W-for-Co substitution at the coincidence-site-lattice interface of CoSi₂(111) (Si-terminated) and TaN(0001) (WC-type, N-terminated), area per solute 0.86 nm², supercell with 7:12 surface cells, rotation angle 10.9°, in-plane strains in TaN of -2.2% and -2.2% | RPBE (remark: the same calculation in r2SCAN missed its lab check; an idealized interface, with no sites tried inside the TaN; a lower structure may exist; the clean interface may be only metastable; the conductor would break within itself first; the fracture surfaces are metastable) | change in ideal work of separation per segregant atom, Rice-Wang thermodynamic model, segregant on the TaN fracture surface (negative if embrittling) 0.87 eV
Co-for-Ru substitution at the coincidence-site-lattice interface of RuAl(110) with O-terminated α-quartz SiO₂(0001), area per solute 1.26 nm², supercell with 10:6 surface cells, rotation angle 0°, in-plane strains in SiO₂ of 1.1% and -1% | PBEsol (remark: the same calculation in r2SCAN missed its lab check; an idealized interface, with no sites tried inside the SiO2; the partner has distorted; the interface was relaxed in a higher electronic state; the conductor would break within itself first; the fracture surfaces are metastable; the bare oxygen-rich face may have a lower form) | change in ideal work of separation per segregant atom, Rice-Wang thermodynamic model, segregant on the RuAl fracture surface (negative if embrittling) 0.80 eV
interstitial B at the metastable form of the coincidence interface of Si-terminated NiSi2(111) with N-terminated TiN(111), area per solute 0.88 nm², supercell with 7:12 surface cells, rotation angle 10.9°, in-plane strains in TiN of -2.8% and -2.8% | RPBE (remark: the same calculation in r2SCAN missed its lab check; an idealized interface, with no sites tried inside the TiN; the clean interface may be only metastable; the conductor would break within itself first; the fracture surfaces are metastable) | change in ideal work of separation per segregant atom, Rice-Wang thermodynamic model, segregant on the NiSi₂ fracture surface (negative if embrittling) 0.34 eV
Ni substitutional for Cu at the θ-CuAl₂ (211) twin boundary, area per solute atom of 0.74 nm² | PBEsol (remark: not checked against measurements) | Rice-Wang ΔW_sep per solute, most favorable free-surface site on either side of the fracture (< 0 embrittling) 0.04 eV
B interstitial at the CoSi₂(111)/3C-SiC(111) coincidence interface with both sides Si-terminated, area per solute 1.10 nm², supercell with 9:13 surface cells, rotation angle 13.9°, in-plane strains in SiC of 1.5% and 1.5% | PBEsol (remark: the same calculation in r2SCAN missed its lab check; an idealized interface, with no sites tried inside the SiC; it's nearly two separate defects in one place; on the faces it's nearly two separate defects) | change in ideal work of separation per segregant atom, Rice-Wang thermodynamic model, segregant on the CoSi₂ fracture surface (negative if embrittling) 0.23 eV
Te segregated at the Σ3 (111)[11̄0] symmetric tilt grain boundary in fcc Cu, area per solute atom of 0.66 nm² | r2SCAN (remark: only its sign was checked against measurements) | Rice-Wang ΔW_sep per solute, most favorable free-surface site on either side of the fracture (< 0 embrittling) -2.80 eV | change in work of separation per unit area (solute at its most stable site on either fracture surface) -0.68 J/m2
interstitial O at the (101) twin boundary in NiSi with the MnP structure, area per solute atom of 1.01 nm² | RPBE (remark: not checked against measurements; the fracture surfaces are metastable) | Rice-Wang ΔW_sep per solute, most favorable free-surface site on either side of the fracture (< 0 embrittling) -1.60 eV
interfacial Zn in the Rh(111)/SiO₂(0001) coincidence interface (crystalline SiO₂, α-quartz structure, O-terminated), area per solute 0.81 nm², supercell with 13:4 surface cells, rotation angle 13.9°, in-plane strains in SiO₂ of -1.5% and -1.5% | PBEsol (remark: the same calculation in r2SCAN missed its lab check; an idealized interface, with no sites tried inside the SiO2; the fracture surfaces are metastable; the bare oxygen-rich face may have a lower form) | change in ideal work of separation per segregant atom, Rice-Wang thermodynamic model, segregant on the Rh fracture surface (negative if embrittling) -0.68 eV
Al at the Σ7 symmetric tilt GB with (321) boundary plane and [1̄11] rotation axis in fcc Ir, area per solute atom of 0.83 nm² | RPBE (remark: only its sign in r2SCAN was checked against measurements) | Rice-Wang ΔW_sep per solute, most favorable free-surface site on either side of the fracture (< 0 embrittling) -0.71 eV
bcc Mo Σ19 (116)[11̄0] symmetric tilt grain boundary containing Fe, area per solute atom of 0.61 nm² | r2SCAN (remark: only its sign was checked against measurements) | Rice-Wang ΔW_sep per solute, most favorable free-surface site on either side of the fracture (< 0 embrittling) 0.04 eV | change in work of separation per unit area (solute at its most stable site on either fracture surface) 0.01 J/m2
S impurity at the Sigma 3 (112) symmetric tilt boundary about [11̄0] in bcc W, area per solute atom of 0.74 nm² | PBEsol (remark: only its sign in r2SCAN was checked against measurements) | ΔW_sep per solute atom (Rice-Wang), as-cleaved solute site, negative for embrittlement -3.42 eV
IrAl (CsCl prototype), Σ3 (111)[11̄0] symmetric tilt grain boundary, Zn on Al site, area per solute atom of 0.62 nm² | r2SCAN (remark: not checked against measurements; the fracture surfaces are metastable) | Rice-Wang ΔW_sep per solute, most favorable free-surface site on either side of the fracture (< 0 embrittling) 0.07 eV | change in work of separation per unit area (solute at its most stable site on either fracture surface) 0.02 J/m2 | surface binding energy of the solute with respect to a substitutional site in bulk IrAl, most stable site on either fracture surface, negative for binding 0.32 eV